First-principles data

Within r2SCAN+rVV10, a single Ru adatom on the Cu(110) surface is found to have a shortest distance to an Cu atom at the transition state of the lowest-barrier hop of 2.37 Å, a hTS of the easiest hop (zero at the clean surface's outermost atom) of 1.17 Å, a Bader charge at the transition state for the most favourable hop of -0.03 e and an unsigned Hirshfeld spin moment of the adatom in the transition state for the easiest hop of 2.23 μ_B.